Computed values

Task: estimate the G0W0@ωB97X-D3(BJ)//ωB97X-D3(BJ) result for gaseous C7F8 (name: octafluorotoluene) (remark: not checked against measurements).
Answer: IE of occupied level 20, numbered from the top with degenerate levels merged 25.4 eV, IE of occupied level 21, numbered from the top with degenerate levels merged 26.1 eV, IE of occupied level 22, numbered from the top with degenerate levels merged 28.6 eV, IE of occupied level 23, numbered from the top with degenerate levels merged 38.8 eV and IE of occupied level 24, numbered from the top with degenerate levels merged 39.5 eV